Simulation summary

BeLiN2Sc (P3m1) by DFT-HSE06 -> calculated least direct gap 3.88 eV
Br2NZn (P2/m) by DFT-HSE06 -> calculated least direct gap 3.65 eV
F2GeSe (I-4m2) by DFT-HSE06 -> calculated least direct gap 0.82 eV
Hg2O12S3Zn2 (Cc) by DFT-HSE06 -> calculated least direct gap 4.05 eV
wolframite-type ScTaO4 (P2/c) by DFT-PBEsol -> calculated least direct gap 4.14 eV
FeO5Sr2Tl (P4/mmm) by DFT-HSE06 -> calculated least direct gap 1.04 eV
O9Sb2Si3 (P63/m) by DFT-HSE06 -> calculated least direct gap 5.76 eV
Li4Mg2N2O (P-3m1) by DFT-r2SCAN -> calculated least direct gap 3.41 eV